formula	space group	system	theory	result
1T-NbTe₂	P3̄m1, no. 164	-	LDA	density of states within about 0.4 eV of the Fermi level 0.612 states/eV per atom
ScCoIr₂B₂	Cccm, no. 66	(010) biaxial strain, ε = -2%	HSE03	density of states within about 0.4 eV of the Fermi level 0.281 states/eV per atom; energy relative to the unstrained cell 14.36 meV/atom; mean in-plane stress, positive in tension -9.709 GPa
ReSn4	I4/mmm	-	HSE12s	density of states within about 0.4 eV of the Fermi level 0.240 states/eV per atom
BaIn₃Sb	I4mm, no. 107	-	r2SCAN	density of states within about 0.4 eV of the Fermi level 0.410 states/eV per atom; highest zone-centre vibration of the computed cell 149.0 cm⁻¹
AlB2-type ZrB₂	-	-	HSE06	density of states within about 0.4 eV of the Fermi level 0.083 states/eV per atom
Nb₃MoS₈	R3m, no. 160	+3% biaxial strain parallel to (0001), zero out-of-plane strain	HSE06+D3(BJ)	density of states within about 0.4 eV of the Fermi level 0.483 states/eV per atom; energy relative to the unstrained cell 27.67 meV/atom; mean in-plane stress, positive in tension 7.793 GPa
Ti₆CuRu₂Zn₃	Cmmm, no. 65	-	HSE06	density of states within about 0.4 eV of the Fermi level 0.501 states/eV per atom; shear modulus (Hill average) 66.69 GPa; Young's modulus (Hill average) 174.8 GPa; highest zone-centre vibration of the computed cell 296.7 cm⁻¹; energy of mixing from Ti2RuZn and Ti2CuZn in the P4/mmm structure 25.02 meV/atom; Poisson's ratio (Hill average) 0.311
Hf4NbMoC6	C2/m	-	HISS	density of states within about 0.4 eV of the Fermi level 0.193 states/eV per atom